Calculated properties

At the HSE06 level, InAl$_{2}$P$_{3}$ [#36] shows a computed least direct gap of 2.74 eV and a computed band gap with spin-orbit coupling of 2.51 eV.